Calculated properties

Formula	Symmetry	Theory	Result
Ga2GeSi2Te3	#160	optB86b-vdW	density 4.92 g/cm³; energy above competing phases 46 meV/atom
Mg2Pd2H	#64	r²SCAN	density 6.53 g/cm³; energy above competing phases 21 meV/atom; cohesive energy 3.34 eV/atom; states at Fermi level 0.26 per eV per atom
Pt3P7	#14	r2SCAN+rVV10	density 8.53 g/cm³; energy above competing phases 32 meV/atom; states at Fermi level 0.07 per eV per atom
Sc2MoN	#11	r²SCAN	density 5.19 g/cm³; energy above competing phases 249 meV/atom; cohesive energy 5.47 eV/atom; states at Fermi level 0.39 per eV per atom
FeB2	#166	r²SCAN	density 5.49 g/cm³; energy above competing phases 80 meV/atom; cohesive energy 5.78 eV/atom; states at Fermi level 0.01 per eV per atom
Th2Fe2In	#71	r²SCAN	density 10.13 g/cm³; cohesive energy 4.77 eV/atom; states at Fermi level 0.812 per eV per atom
CuPtCr3Te4	#156	r²SCAN	density 7.01 g/cm³; cohesive energy 3.42 eV/atom; states at Fermi level 0.212 per eV per atom
InNbWN4	#146	r²SCAN	density 5.26 g/cm³; energy above competing phases 196 meV/atom; cohesive energy 5.58 eV/atom
ordered ZnTe0.75Se0.25	#31	r²SCAN	density 5.55 g/cm³; energy above competing phases 15 meV/atom; cohesive energy 2.53 eV/atom
Mn2MoO6	#13	r2SCAN+U	density 4.86 g/cm³; energy above competing phases 23 meV/atom
La2NbO4	#40	r²SCAN	density 6.57 g/cm³; cohesive energy 6.88 eV/atom
YFe2SiC	#63	PBEsol	density 6.29 g/cm³; energy above competing phases -27 meV/atom; states at Fermi level 0.78 per eV per atom
PNTe	#29	r2SCAN+rVV10	density 5.10 g/cm³; energy above competing phases 474 meV/atom; cohesive energy 3.39 eV/atom; states at Fermi level 0.07 per eV per atom
Pt2O3	Ama2	r²SCAN	density 11.25 g/cm³; cohesive energy 4.43 eV/atom; states at Fermi level 0.469 per eV per atom
ThFe	#11	PBEsol	density 11.99 g/cm³; energy above competing phases 50 meV/atom; states at Fermi level 0.99 per eV per atom
Ga4O3	#1	r²SCAN	density 5.19 g/cm³; energy above competing phases 222 meV/atom; cohesive energy 4.13 eV/atom; states at Fermi level 0.01 per eV per atom